{"compound": "SiO2(101) (α-cristobalite, single SiOH: 4.9 nm⁻²)", "system": "C atom (in a molecule with no bond to the surface; bonded to H, 2 C and Ru; one of 10 alike) of intact adsorbed RuCp2, adsorbed at an areal density of 0.61/nm²", "method": "HSE06 ΔSCF on r2SCAN+rVV10 geometries", "remark": "not checked against measurements", "core-level C 1s binding-energy shift (relative to C bonded to H, 2 C and Ru in gaseous RuCp2) [eV]": 0.12}